Relaxed structures from a DFT study of these cases:
- an N dangling bond (backed by two Si) with S in place of the N near the interface of Si2N2O on Si(001)
- an N dangling bond (backed by two Si) near the interface of Si2N2O on Si(001)

They can include metastable forms and reference structures, such as a clean host or a free molecule. Learned potentials proposed many of the starting structures, and made any amorphous part.

A periodic cell (H7N49O25SSi161, charge +2), relaxed in r2SCAN:
243
Lattice="11.5491 0 0 0 11.5491 0 -0.0578 0.2343 28.0609" pbc="T T T"
O 7.357 7.407 0.107
N 11.326 0.253 0.201
N 3.504 3.345 0.379
Si 9.495 3.938 0.727
Si 6.538 11.491 0.703
Si 1.386 0.341 0.919
Si 5.106 3.714 0.933
Si 5.905 7.618 0.883
Si 1.363 7.773 0.92
Si 9.704 0.114 1.023
Si 10.475 7.814 0.998
Si 2.079 4.034 1.163
Si 1.897 9.811 2.048
Si 5.812 1.82 2.114
Si 9.613 5.883 2.091
Si 5.97 9.639 2.106
Si 5.576 5.71 2.207
Si 9.524 2.087 2.26
Si 9.754 9.678 2.262
Si 1.669 2.096 2.429
Si 1.914 5.99 2.381
Si 3.898 9.755 3.376
Si 3.805 1.924 3.49
Si 7.635 5.814 3.457
Si 7.62 1.998 3.596
Si 11.461 5.776 3.605
Si 7.785 9.62 3.58
Si 0.088 9.749 3.622
Si 3.816 5.929 3.704
Si 11.352 2.052 3.751
Si 3.819 0.046 4.879
Si 3.82 3.881 4.877
Si 7.655 3.938 4.908
Si 7.671 7.704 4.915
Si 11.517 7.766 4.915
Si 3.855 7.901 4.915
Si 7.689 11.588 4.911
Si 11.496 0.08 5.01
Si 11.461 3.951 5.058
Si 1.911 0.072 6.284
Si 5.744 0.064 6.25
Si 1.913 3.892 6.273
Si 5.724 3.933 6.258
Si 9.525 3.933 6.343
Si 9.589 7.747 6.295
Si 1.907 7.782 6.258
Si 5.756 7.802 6.293
Si 9.564 11.596 6.334
Si 1.901 1.991 7.648
Si 5.732 2.002 7.617
Si 1.918 5.83 7.6
Si 5.715 5.845 7.63
Si 1.871 9.694 7.631
Si 5.746 9.723 7.647
Si 9.558 1.991 7.669
Si 9.566 5.841 7.687
Si 9.555 9.672 7.677
Si 3.812 2.007 9.004
Si 7.63 2 9.014
Si 11.509 1.991 8.992
Si -0.008 5.799 8.97
Si 3.798 5.822 8.996
Si 7.626 5.835 9.018
Si 3.802 9.704 8.977
Si 7.635 9.717 9.041
Si 11.509 9.681 9.004
Si -0.017 7.716 10.311
Si 3.795 7.764 10.302
Si 7.614 7.765 10.347
Si 3.788 11.628 10.348
Si 11.507 11.625 10.349
Si 7.627 0.106 10.401
Si 3.781 3.916 10.396
Si 7.629 3.905 10.399
Si 11.522 3.898 10.381
Si 9.585 7.723 11.616
Si 1.873 0.106 11.726
Si 9.586 3.893 11.735
Si 5.679 7.733 11.682
Si 1.901 7.756 11.674
Si 5.675 11.639 11.742
Si 9.591 11.638 11.707
Si 1.864 3.906 11.802
Si 5.692 3.893 11.765
Si 9.596 9.64 12.938
Si 9.544 5.858 13.035
Si 1.838 9.689 13
Si 5.654 9.656 12.996
Si 9.64 1.976 13.13
Si 5.679 5.835 13.086
Si 1.899 5.89 13.102
Si 1.899 1.973 13.198
Si 5.636 1.989 13.173
Si 7.649 9.532 14.199
Si 11.463 9.764 14.35
Si 7.649 1.897 14.375
Si 7.618 5.787 14.407
Si 11.459 6.043 14.361
Si 3.73 9.683 14.352
Si 3.811 5.793 14.523
Si -0.004 2.033 14.593
Si 3.759 1.991 14.698
Si 7.613 11.395 15.54
Si 7.639 3.826 15.704
Si 0.11 4.191 15.701
Si 7.486 7.726 15.729
Si 3.675 7.791 15.733
Si 11.355 7.947 15.825
Si 3.759 11.453 15.9
Si 11.464 11.529 15.903
Si 3.774 3.999 16.124
Si 9.685 3.917 16.818
Si 5.811 10.635 16.823
Si 5.567 8.143 17.043
Si 9.378 11.211 17.04
Si 1.776 7.894 17.129
Si 9.276 8.261 17.119
Si 5.886 3.619 17.235
H 9.997 2.573 17.287
Si 1.815 11.137 17.282
Si 1.762 4.681 17.374
N 1.888 9.479 18.011
O 9.318 0.95 18.056
N 1.64 6.348 18.101
N 9.02 9.768 18.065
N 6.134 2.104 18.267
O 5.441 7.204 18.41
O 1.433 3.523 18.501
Si 6.136 0.409 18.636
N 1.93 0.688 18.632
N 6.361 4.617 18.641
Si 9.998 6.761 18.673
S 9.898 4.754 18.819
Si 1.716 2.243 19.442
Si 5.594 5.946 19.446
Si 6.65 3.175 19.514
Si 8.956 1.319 19.558
Si 8.257 9.852 19.639
N 4.883 11.267 19.623
Si 3.335 0.41 19.724
Si 1.698 9.544 19.722
Si 1.17 6.651 19.78
N 11.114 7.313 19.782
N 3.377 2.114 19.946
O 6.728 9.358 19.924
N 7.752 11.637 19.899
N 8.193 2.766 20.028
N 4.177 5.162 20.045
O 0.131 9.893 20.069
N 2.126 8.005 20.401
O 10.232 1.107 20.506
N 2.6 10.682 20.641
Si 4.139 3.437 20.691
O 5.718 3.067 20.847
N 1.371 5.362 20.815
O 6.408 6.507 20.78
Si 10.85 8.699 20.766
N 9.178 9.007 20.846
Si 5.46 10.029 20.779
N 0.826 2.53 20.969
Si 3.044 5.502 21.28
N 4.751 8.58 21.45
Si 7.531 0.293 21.715
Si 10.889 2.071 21.652
Si 8.418 3.205 21.716
O 10.019 3.466 21.784
Si 1.368 3.937 21.819
N 3.083 3.906 21.899
Si 3.105 8.168 21.87
N 6.025 11.165 22.001
H 7.661 4.4 22.054
Si 5.963 7.431 22.074
O 11.453 8.419 22.236
Si 2.452 10.834 22.318
N 8.758 10.97 22.448
Si 8.692 9.288 22.548
N 8.044 1.739 22.553
N 3.058 6.614 22.551
O 3.633 0.259 22.728
N 7.204 8.451 22.75
O 1.093 11.477 22.855
N 2.633 9.316 23.027
Si 5.143 0.379 23.257
N 10.769 1.449 23.275
N 5.185 2.088 23.416
N 0.818 4.276 23.443
N 5.41 6.367 23.425
Si 9.173 0.729 23.513
H 6.064 2.567 23.561
H 6.896 8.626 23.708
O 7.967 6.036 23.831
Si 11.097 8.123 23.804
Si 0.842 1.112 23.947
N 10.561 6.527 23.909
N 2.211 2.162 23.993
Si 3.802 6.001 24.015
N 9.692 9.108 24
Si 3.88 2.639 24.347
Si 11.338 5.13 24.424
N 3.502 4.349 24.472
Si 6.549 5.954 24.59
Si 1.893 3.722 24.714
Si 2.213 9.404 24.687
Si 9.228 5.964 24.798
N 5.423 11.384 24.832
N 0.898 8.25 24.865
N 9.896 4.38 25.009
H 1.79 10.742 24.966
N 8.513 11.583 24.971
H 5.3 10.424 25.121
O 6.555 4.464 25.221
N 3.242 6.841 25.409
Si 9.182 10.048 25.361
O 0.577 0.726 25.496
O 6.456 7.123 25.73
O 3.456 9.348 25.789
N 0.722 5.537 25.854
Si 1.544 7.004 25.884
N 4.131 2.089 26.001
Si 5.42 0.986 26.109
N 6.859 1.974 26.176
O 8.933 6.718 26.205
O 8.045 9.213 26.178
N 9.798 1.768 26.337
O 10.418 10.507 26.319
Si 8.257 1.015 26.429
N 1.633 3.248 26.365
Si 9.768 3.469 26.449
Si 10.979 0.501 26.584
Si 6.874 3.644 26.617
Si 7.697 7.697 26.614
Si 3.567 7.979 26.678
Si 2.941 2.44 27.179
Si 0.807 4.441 27.281
N 8.373 3.918 27.362
N 2.005 7.676 27.407
O 5.454 11.651 27.478
O 5.777 4.268 27.585
H 10.014 8.181 27.646
N 10.787 4.032 27.696
O 4.747 8.038 27.735
O 2.411 1.016 27.811
N 8.144 0.311 28.042

A periodic cell (H7N49O25SSi161, charge +1, net moment 1 μB), relaxed in r2SCAN:
243
Lattice="11.5491 0 0 0 11.5491 0 -0.0578 0.2343 28.0609" pbc="T T T"
O 7.353 7.401 0.109
N 11.326 0.26 0.202
N 3.502 3.351 0.373
Si 9.495 3.944 0.727
Si 6.535 11.497 0.702
Si 1.387 0.349 0.916
Si 5.102 3.717 0.934
Si 5.9 7.617 0.88
Si 1.368 7.777 0.918
Si 9.705 0.121 1.025
Si 10.479 7.818 0.998
Si 2.076 4.04 1.156
Si 1.9 9.817 2.046
Si 5.811 1.825 2.115
Si 9.616 5.888 2.092
Si 5.97 9.641 2.101
Si 5.576 5.713 2.21
Si 9.527 2.094 2.262
Si 9.757 9.682 2.26
Si 1.671 2.103 2.427
Si 1.916 5.993 2.38
Si 3.901 9.759 3.376
Si 3.806 1.929 3.492
Si 7.638 5.818 3.457
Si 7.623 2.003 3.596
Si 11.465 5.78 3.605
Si 7.787 9.623 3.577
Si 0.092 9.753 3.621
Si 3.817 5.932 3.707
Si 11.356 2.057 3.751
Si 3.824 0.049 4.88
Si 7.693 0.041 4.909
Si 3.824 3.884 4.88
Si 7.662 3.942 4.907
Si 7.677 7.707 4.914
Si 11.523 7.77 4.916
Si 3.859 7.904 4.917
Si 11.502 0.084 5.01
Si 11.467 3.955 5.06
Si 1.917 0.076 6.286
Si 5.75 0.068 6.25
Si 1.919 3.896 6.277
Si 5.732 3.938 6.258
Si 9.531 3.937 6.345
Si 1.912 7.786 6.262
Si 5.763 7.804 6.293
Si 9.595 7.75 6.296
Si 9.569 11.599 6.334
Si 5.743 2.007 7.616
Si 1.926 5.833 7.605
Si 5.724 5.847 7.632
Si 1.879 9.698 7.635
Si 5.756 9.726 7.646
Si 1.909 1.993 7.651
Si 9.566 1.994 7.671
Si 9.574 5.844 7.69
Si 9.563 9.676 7.678
Si 3.825 2.012 9.003
Si 7.639 2.003 9.017
Si 11.517 1.994 8.995
Si 0 5.801 8.975
Si 3.809 5.824 9
Si 7.635 5.838 9.022
Si 3.814 9.707 8.977
Si 7.644 9.72 9.043
Si 11.517 9.684 9.007
Si -0.009 7.72 10.315
Si 3.808 7.768 10.303
Si 3.807 11.633 10.344
Si 7.639 0.108 10.404
Si -0.018 3.899 10.386
Si 3.793 3.916 10.399
Si 7.641 3.907 10.405
Si 7.625 7.768 10.351
Si 11.518 11.628 10.353
Si 9.595 7.726 11.624
Si 1.895 0.108 11.716
Si 9.597 3.897 11.744
Si 5.691 7.736 11.685
Si 1.914 7.759 11.674
Si 5.689 11.64 11.748
Si 9.602 11.638 11.713
Si 1.877 3.908 11.804
Si 5.704 3.893 11.771
Si 9.614 9.643 12.947
Si 9.555 5.86 13.046
Si 1.857 9.698 12.991
Si 5.676 9.658 13.003
Si 9.653 1.976 13.138
Si 5.692 5.838 13.088
Si 1.905 5.893 13.104
Si 1.915 1.968 13.193
Si 5.656 1.989 13.183
Si 7.669 9.527 14.213
Si 11.493 9.75 14.346
Si 7.667 1.904 14.396
Si 7.624 5.804 14.416
Si 11.474 6.056 14.37
Si 3.744 9.68 14.351
Si 3.821 5.798 14.52
Si 0.017 2.026 14.59
Si 3.771 1.993 14.699
Si 7.636 11.392 15.551
Si 7.66 3.845 15.713
Si 0.116 4.184 15.683
Si 3.687 7.791 15.739
Si 7.544 7.733 15.755
Si 11.358 7.958 15.831
Si 3.771 11.45 15.9
Si 11.47 11.515 15.895
Si 3.775 4.006 16.123
Si 9.71 3.916 16.83
Si 5.825 10.627 16.818
Si 5.595 8.13 17.03
H 9.959 2.511 17.143
Si 1.774 7.886 17.123
Si 9.394 11.16 17.058
Si 5.894 3.621 17.228
Si 9.345 8.149 17.187
Si 1.819 11.129 17.275
Si 1.748 4.687 17.369
N 1.892 9.476 18.005
O 9.354 0.912 18.07
N 1.637 6.348 18.095
N 9.034 9.723 18.074
N 6.13 2.1 18.263
O 5.438 7.2 18.403
O 1.47 3.511 18.491
Si 6.14 0.403 18.632
N 1.93 0.68 18.627
N 6.362 4.614 18.64
S 10.076 4.689 18.783
Si 9.626 6.714 18.994
Si 1.717 2.233 19.438
Si 5.587 5.942 19.438
Si 6.644 3.17 19.511
Si 8.953 1.304 19.554
Si 8.26 9.821 19.637
N 4.878 11.257 19.611
Si 3.331 0.399 19.719
Si 1.684 9.533 19.713
Si 1.085 6.645 19.754
N 11.041 7.29 19.811
O 6.724 9.344 19.935
N 7.746 11.623 19.894
N 3.371 2.098 19.96
N 8.175 2.74 20.034
N 4.162 5.156 20.024
O 0.123 9.883 20.065
N 2.089 7.991 20.393
O 10.214 1.093 20.526
N 2.594 10.671 20.638
Si 4.126 3.438 20.681
O 5.706 3.074 20.844
N 1.346 5.359 20.795
O 6.374 6.498 20.789
Si 10.845 8.685 20.773
Si 5.452 10.024 20.769
N 9.181 9.035 20.88
N 0.814 2.525 20.964
Si 3.017 5.507 21.245
N 4.73 8.583 21.443
Si 7.521 0.298 21.707
Si 10.878 2.069 21.652
Si 8.41 3.204 21.704
O 10.01 3.462 21.792
Si 1.349 3.943 21.8
Si 3.079 8.162 21.849
N 3.063 3.914 21.883
H 7.656 4.403 22.038
N 6.011 11.169 21.992
Si 5.944 7.438 22.068
O 11.455 8.457 22.258
Si 2.439 10.823 22.313
N 3.046 6.607 22.532
N 8.728 10.979 22.474
N 8.028 1.747 22.558
Si 8.676 9.296 22.556
O 3.618 0.241 22.75
N 7.186 8.454 22.754
O 1.081 11.472 22.851
N 2.619 9.305 23.022
Si 5.135 0.373 23.251
N 10.759 1.449 23.281
N 5.173 2.083 23.408
N 0.808 4.28 23.439
N 5.396 6.375 23.428
Si 9.154 0.739 23.517
H 6.052 2.57 23.518
H 6.874 8.627 23.711
O 7.958 6.04 23.832
Si 11.088 8.139 23.809
Si 0.83 1.107 23.941
N 10.556 6.537 23.908
N 2.202 2.156 23.989
Si 3.787 5.999 23.995
N 9.672 9.11 24.017
Si 3.872 2.638 24.336
Si 11.332 5.139 24.42
N 3.493 4.347 24.46
Si 6.537 5.965 24.587
Si 1.886 3.716 24.695
Si 2.212 9.403 24.679
Si 9.222 5.975 24.794
N 5.428 11.39 24.831
N 0.886 8.264 24.877
N 9.889 4.39 25.01
H 1.806 10.747 24.96
N 8.507 11.594 24.986
H 5.309 10.43 25.124
O 6.545 4.478 25.227
N 3.228 6.837 25.399
Si 9.171 10.056 25.37
O 0.571 0.723 25.495
O 6.45 7.136 25.728
O 3.458 9.343 25.783
N 0.702 5.553 25.86
Si 1.532 7.012 25.882
N 4.127 2.094 25.994
Si 5.42 0.995 26.103
N 6.857 1.986 26.183
O 8.928 6.728 26.203
O 8.036 9.226 26.199
N 9.796 1.779 26.347
O 10.407 10.513 26.331
Si 8.255 1.027 26.435
N 1.629 3.26 26.356
Si 9.765 3.479 26.449
Si 10.974 0.506 26.584
Si 6.871 3.657 26.618
Si 7.692 7.705 26.614
Si 3.565 7.972 26.668
Si 2.937 2.45 27.169
Si 0.803 4.452 27.272
N 8.371 3.929 27.364
N 2.007 7.675 27.407
O 5.453 11.662 27.477
O 5.778 4.28 27.591
H 10.014 8.177 27.647
N 10.786 4.039 27.697
O 4.743 8.029 27.731
O 2.406 1.027 27.805
N 8.141 0.321 28.049

A periodic cell (H7N49O25SSi161, charge +2), relaxed in HSE06:
243
Lattice="11.5491 0 0 0 11.5491 0 -0.0578 0.2343 28.0609" pbc="T T T"
O 7.341 7.427 0.099
N 11.329 0.248 0.196
N 3.51 3.333 0.391
Si 9.508 3.937 0.737
Si 6.547 11.505 0.705
Si 1.386 0.335 0.918
Si 5.892 7.625 0.877
Si 1.357 7.763 0.92
Si 9.71 0.117 1.017
Si 5.106 3.706 0.953
Si 10.47 7.812 1.018
Si 2.088 4.025 1.168
Si 1.89 9.804 2.05
Si 5.818 1.818 2.134
Si 9.614 5.879 2.106
Si 5.967 9.647 2.103
Si 5.575 5.715 2.211
Si 9.532 2.084 2.265
Si 9.754 9.684 2.267
Si 1.672 2.089 2.431
Si 1.914 5.985 2.383
Si 3.895 9.758 3.376
Si 3.806 1.92 3.496
Si 7.633 5.815 3.463
Si 7.63 2 3.606
Si 11.464 5.774 3.61
Si 7.782 9.622 3.581
Si 0.088 9.748 3.626
Si 3.815 5.932 3.708
Si 11.356 2.05 3.757
Si 3.818 0.043 4.884
Si 3.821 3.88 4.877
Si 7.657 3.941 4.914
Si 7.671 7.705 4.916
Si 11.516 7.764 4.916
Si 3.854 7.904 4.916
Si 7.69 11.587 4.914
Si 11.498 0.079 5.014
Si 11.464 3.95 5.064
Si 1.911 0.072 6.289
Si 5.744 0.064 6.252
Si 1.916 3.892 6.276
Si 5.724 3.933 6.26
Si 9.527 3.935 6.348
Si 9.589 7.747 6.296
Si 1.905 7.784 6.26
Si 5.755 7.802 6.294
Si 9.565 11.595 6.337
Si 5.731 2.002 7.618
Si 1.919 5.83 7.6
Si 5.714 5.845 7.63
Si 1.869 9.694 7.634
Si 5.747 9.723 7.648
Si 1.901 1.991 7.65
Si 9.558 1.991 7.671
Si 9.566 5.842 7.69
Si 9.556 9.671 7.678
Si 3.813 2.008 9.005
Si 7.629 2 9.015
Si 11.509 1.992 8.993
Si -0.007 5.799 8.971
Si 3.798 5.823 8.997
Si 7.625 5.835 9.019
Si 3.802 9.705 8.977
Si 7.635 9.717 9.042
Si 11.508 9.681 9.006
Si -0.017 7.716 10.311
Si 3.795 7.765 10.301
Si 7.613 7.766 10.348
Si 3.788 11.629 10.346
Si 11.507 11.625 10.349
Si 7.626 0.106 10.401
Si 3.779 3.916 10.396
Si 7.628 3.905 10.4
Si 11.521 3.898 10.381
Si 9.586 7.723 11.616
Si 1.874 0.106 11.722
Si 9.585 3.893 11.735
Si 5.677 7.737 11.681
Si 1.9 7.756 11.674
Si 5.673 11.64 11.741
Si 9.59 11.638 11.706
Si 1.863 3.905 11.803
Si 5.69 3.894 11.765
Si 9.599 9.64 12.936
Si 9.542 5.857 13.034
Si 1.842 9.691 12.995
Si 5.654 9.659 12.996
Si 9.639 1.975 13.13
Si 5.675 5.84 13.081
Si 1.897 5.89 13.102
Si 1.896 1.97 13.196
Si 5.631 1.988 13.17
Si 7.651 9.535 14.195
Si 11.469 9.767 14.344
Si 7.644 1.898 14.37
Si 7.613 5.792 14.4
Si 11.458 6.043 14.361
Si 3.73 9.682 14.352
Si 3.809 5.793 14.521
Si -0.005 2.029 14.593
Si 3.755 1.987 14.695
Si 7.611 11.396 15.538
Si 7.627 3.831 15.694
Si 0.107 4.187 15.698
Si 7.484 7.731 15.721
Si 3.672 7.791 15.734
Si 11.359 7.955 15.818
Si 3.759 11.448 15.902
Si 11.466 11.524 15.903
Si 3.769 3.996 16.114
Si 9.673 3.922 16.8
Si 5.814 10.631 16.823
Si 5.569 8.139 17.038
Si 9.376 11.212 17.039
Si 1.774 7.893 17.132
Si 9.277 8.276 17.105
Si 5.881 3.61 17.235
H 9.962 2.575 17.276
Si 1.818 11.13 17.289
Si 1.759 4.675 17.37
N 1.886 9.474 18.015
O 9.326 0.949 18.057
N 1.634 6.343 18.096
N 9.017 9.771 18.061
N 6.135 2.099 18.266
O 5.448 7.194 18.399
O 1.443 3.51 18.491
Si 6.145 0.405 18.643
N 1.939 0.68 18.639
N 6.35 4.608 18.636
Si 10.022 6.769 18.641
S 9.881 4.769 18.793
Si 1.722 2.239 19.443
Si 5.587 5.94 19.441
Si 6.645 3.172 19.511
Si 8.953 1.322 19.554
Si 8.256 9.858 19.636
N 4.886 11.267 19.622
Si 3.339 0.406 19.727
Si 1.705 9.539 19.727
Si 1.174 6.647 19.777
N 11.118 7.311 19.769
O 6.729 9.368 19.929
N 7.745 11.642 19.89
N 3.377 2.108 19.952
N 8.192 2.769 20.019
N 4.173 5.153 20.039
O 0.143 9.885 20.082
N 2.131 7.998 20.398
O 10.225 1.111 20.503
N 2.615 10.673 20.648
Si 4.139 3.437 20.687
O 5.717 3.067 20.843
N 1.376 5.359 20.813
O 6.388 6.505 20.776
Si 10.851 8.691 20.761
N 9.182 9.014 20.837
Si 5.462 10.038 20.785
N 0.826 2.531 20.963
Si 3.045 5.501 21.276
N 4.753 8.589 21.455
Si 10.888 2.072 21.646
Si 7.531 0.296 21.709
Si 8.42 3.201 21.705
O 10.018 3.464 21.773
Si 1.372 3.932 21.821
N 3.086 3.908 21.898
Si 3.109 8.17 21.864
H 7.664 4.396 22.049
N 6.024 11.176 22.002
Si 5.959 7.432 22.071
O 11.435 8.389 22.231
Si 2.455 10.829 22.326
N 8.752 10.97 22.443
N 8.05 1.737 22.542
N 3.075 6.615 22.54
Si 8.693 9.288 22.537
N 7.21 8.444 22.74
O 3.637 0.241 22.758
O 1.104 11.492 22.851
N 2.618 9.306 23.025
Si 5.148 0.383 23.269
N 10.771 1.448 23.265
N 5.178 2.091 23.423
N 0.813 4.275 23.437
N 5.413 6.374 23.43
Si 9.177 0.73 23.502
H 6.053 2.575 23.56
H 6.909 8.612 23.699
O 7.966 6.027 23.841
Si 11.087 8.113 23.801
Si 0.843 1.124 23.942
N 10.551 6.521 23.928
N 2.203 2.181 23.995
Si 3.805 6.004 24.01
N 9.692 9.113 23.989
Si 3.868 2.644 24.349
Si 11.331 5.121 24.419
N 3.498 4.357 24.472
Si 6.55 5.968 24.6
Si 1.888 3.745 24.728
Si 2.193 9.387 24.684
Si 9.222 5.958 24.815
N 5.441 11.394 24.841
N 0.888 8.228 24.858
N 9.896 4.381 25.023
H 1.737 10.716 24.955
N 8.526 11.595 24.967
H 5.291 10.44 25.137
O 6.554 4.493 25.256
N 3.24 6.851 25.399
Si 9.189 10.057 25.351
O 0.576 0.728 25.487
O 6.46 7.154 25.718
N 0.757 5.499 25.831
O 3.429 9.352 25.792
Si 1.545 6.988 25.873
N 4.132 2.095 26
Si 5.431 1.005 26.108
N 6.872 1.987 26.174
O 8.921 6.718 26.214
O 8.063 9.22 26.173
N 9.806 1.771 26.342
O 10.422 10.511 26.309
Si 8.266 1.022 26.428
N 1.643 3.236 26.373
Si 9.775 3.469 26.461
Si 10.982 0.502 26.578
Si 6.885 3.652 26.633
Si 7.697 7.713 26.612
Si 3.55 7.982 26.676
Si 2.947 2.433 27.186
Si 0.819 4.428 27.283
N 8.386 3.915 27.377
N 1.991 7.66 27.401
O 5.464 11.681 27.483
O 5.795 4.252 27.618
N 10.796 4.04 27.701
O 4.725 8.035 27.738
H 10.004 8.169 27.668
O 2.415 1.012 27.819
N 8.149 0.32 28.041

A periodic cell (H7N49O25SSi161, charge +1, net moment 1 μB), relaxed in HSE06:
243
Lattice="11.5491 0 0 0 11.5491 0 -0.0578 0.2343 28.0609" pbc="T T T"
O 7.337 7.465 0.096
N 11.331 0.218 0.17
N 3.511 3.32 0.376
Si 9.512 3.909 0.73
Si 6.548 11.49 0.684
Si 1.386 0.323 0.898
Si 5.104 3.689 0.947
Si 5.874 7.632 0.854
Si 1.351 7.758 0.903
Si 9.711 0.096 0.99
Si 10.468 7.801 1.015
Si 2.086 4.012 1.149
Si 1.891 9.797 2.041
Si 5.82 1.803 2.127
Si 9.62 5.862 2.097
Si 5.96 9.643 2.096
Si 5.575 5.713 2.189
Si 9.536 2.058 2.257
Si 9.755 9.676 2.264
Si 1.674 2.076 2.416
Si 1.919 5.976 2.364
Si 3.894 9.754 3.376
Si 3.807 1.908 3.491
Si 7.634 5.81 3.451
Si 7.633 1.986 3.601
Si 11.474 5.77 3.603
Si 7.78 9.615 3.573
Si 0.092 9.743 3.622
Si 3.819 5.927 3.695
Si 11.364 2.037 3.75
Si 3.829 3.876 4.869
Si 7.664 3.934 4.904
Si 7.677 7.7 4.913
Si 11.529 7.76 4.918
Si 3.861 7.897 4.914
Si 3.823 11.586 4.889
Si 7.694 11.576 4.916
Si 11.51 0.07 5.018
Si 11.475 3.943 5.055
Si 1.922 0.067 6.3
Si 5.75 0.057 6.26
Si 1.927 3.889 6.274
Si 5.734 3.929 6.255
Si 9.537 3.932 6.339
Si 9.598 7.745 6.294
Si 1.919 7.784 6.269
Si 5.762 7.799 6.298
Si 9.574 11.589 6.337
Si 5.745 2.002 7.62
Si 1.934 5.827 7.606
Si 5.727 5.839 7.634
Si 1.917 1.992 7.656
Si 9.571 1.991 7.666
Si 9.579 5.838 7.687
Si 1.892 9.693 7.656
Si 5.755 9.718 7.664
Si 9.569 9.668 7.683
Si 3.831 2.014 9.012
Si 7.647 2.003 9.016
Si 11.521 1.996 8.994
Si 0.005 5.798 8.973
Si 3.814 5.82 9.008
Si 7.641 5.832 9.022
Si 3.821 9.708 9.019
Si 11.521 9.681 9.017
Si 7.651 9.715 9.053
Si -0.003 7.713 10.32
Si 3.815 7.751 10.333
Si 3.817 0.106 10.38
Si 7.651 0.112 10.406
Si -0.014 3.9 10.388
Si 3.801 3.915 10.414
Si 7.651 3.905 10.408
Si 7.636 7.759 10.357
Si 11.521 11.633 10.355
Si 9.605 7.718 11.632
Si 1.884 0.126 11.735
Si 9.609 0.099 11.721
Si 1.906 7.742 11.695
Si 5.712 7.725 11.705
Si 5.72 0.123 11.772
Si 1.876 3.905 11.811
Si 5.72 3.9 11.781
Si 9.605 3.9 11.751
Si 9.622 9.645 12.939
Si 1.861 9.7 12.985
Si 5.685 9.671 12.989
Si 5.733 5.827 13.12
Si 1.894 5.871 13.132
Si 9.566 5.857 13.064
Si 1.889 1.987 13.227
Si 5.702 2.026 13.227
Si 9.659 1.986 13.153
Si 7.671 9.551 14.194
Si 3.755 9.683 14.331
Si 11.501 9.755 14.336
Si 11.463 6.009 14.421
Si 7.721 1.982 14.475
Si 3.834 5.786 14.512
Si 7.668 5.79 14.473
Si -0.019 2.044 14.65
Si 3.777 1.979 14.68
Si 7.631 11.418 15.526
Si 3.703 7.794 15.71
Si 7.55 7.768 15.736
Si 0.055 4.174 15.828
Si 11.374 7.963 15.812
Si 7.829 3.901 15.894
Si 3.777 11.442 15.886
Si 11.475 11.513 15.893
Si 3.811 3.968 16.076
Si 5.832 10.63 16.804
Si 5.599 8.136 17.015
Si 9.388 11.254 17.027
Si 1.801 7.878 17.097
Si 9.354 8.249 17.135
Si 5.907 3.596 17.208
Si 9.781 4.436 17.263
Si 1.83 4.656 17.339
Si 1.83 11.115 17.265
O 9.327 1.095 17.943
N 1.743 6.311 18.039
N 1.91 9.465 17.987
N 9.055 9.803 18.04
N 6.135 2.087 18.255
H 10.004 3.447 18.339
O 5.425 7.2 18.379
O 1.482 3.519 18.488
Si 6.159 0.398 18.624
N 1.945 0.675 18.605
N 6.238 4.584 18.623
Si 9.884 6.544 18.596
Si 1.723 2.228 19.42
Si 5.513 5.937 19.415
Si 8.946 1.385 19.468
Si 6.6 3.176 19.508
N 11.177 7.284 19.509
Si 8.28 9.854 19.595
N 4.89 11.26 19.598
Si 3.339 0.391 19.698
Si 1.19 6.629 19.685
Si 1.705 9.508 19.696
N 7.767 11.657 19.822
O 6.745 9.382 19.918
N 3.366 2.087 19.951
N 8.152 2.787 20.02
N 4.095 5.138 19.989
S 8.663 5.74 19.997
O 0.148 9.816 20.08
O 10.207 1.127 20.431
N 2.159 7.967 20.352
Si 10.846 8.552 20.633
N 2.606 10.662 20.611
Si 4.1 3.441 20.66
O 5.677 3.084 20.845
N 1.334 5.37 20.788
O 6.193 6.501 20.809
N 9.198 8.977 20.778
Si 5.472 10.047 20.766
N 0.81 2.524 20.931
Si 3.002 5.501 21.249
N 4.739 8.641 21.481
Si 7.561 0.294 21.648
Si 10.873 2.054 21.601
Si 8.415 3.199 21.701
O 10.016 3.444 21.762
Si 1.334 3.939 21.781
Si 3.096 8.163 21.828
N 3.046 3.907 21.875
N 6.051 11.191 21.964
Si 5.912 7.458 22.095
O 11.394 8.207 22.125
H 7.62 4.323 22.164
Si 2.456 10.813 22.285
N 8.767 10.946 22.384
N 8.066 1.712 22.514
N 3.08 6.609 22.518
Si 8.716 9.26 22.463
N 7.224 8.428 22.712
O 3.657 11.735 22.75
O 1.117 11.489 22.817
N 2.559 9.285 22.982
Si 5.17 0.365 23.238
N 10.774 1.42 23.224
N 5.184 2.071 23.406
N 0.801 4.256 23.427
Si 9.184 0.697 23.454
H 6.053 2.578 23.477
N 5.396 6.402 23.467
Si 11.082 8.046 23.716
H 6.971 8.593 23.686
Si 0.845 1.111 23.905
O 7.946 6.024 23.864
N 10.525 6.475 23.931
N 9.725 9.093 23.916
N 2.216 2.155 23.973
Si 3.79 5.995 23.996
Si 3.878 2.628 24.325
N 3.5 4.34 24.445
Si 11.313 5.085 24.419
Si 6.531 5.965 24.62
Si 2.152 9.357 24.637
Si 1.894 3.714 24.688
Si 9.206 5.922 24.826
N 0.871 8.175 24.799
N 5.454 11.374 24.818
H 1.665 10.667 24.94
N 8.544 11.558 24.927
N 9.878 4.34 25.024
H 5.269 10.425 25.109
O 6.542 4.479 25.261
Si 9.224 10.021 25.289
N 3.214 6.815 25.4
O 0.579 0.731 25.458
O 3.406 9.328 25.735
N 0.714 5.493 25.842
O 6.454 7.136 25.753
Si 1.517 6.97 25.855
N 4.14 2.081 25.981
Si 5.436 0.986 26.08
N 6.882 1.96 26.149
O 8.106 9.182 26.123
O 8.916 6.672 26.238
N 9.805 1.734 26.328
N 1.65 3.232 26.346
O 10.448 10.48 26.262
Si 8.27 0.98 26.39
Si 10.99 0.473 26.546
Si 9.773 3.428 26.459
Si 6.889 3.622 26.622
Si 7.711 7.699 26.61
Si 3.526 7.976 26.647
Si 2.951 2.425 27.161
Si 0.813 4.408 27.263
N 8.386 3.878 27.378
N 1.963 7.673 27.375
O 5.463 11.668 27.464
O 5.803 4.215 27.616
N 10.8 3.99 27.699
O 4.697 8.042 27.721
H 9.998 8.169 27.666
O 2.412 1.006 27.799
N 8.15 0.288 28.016
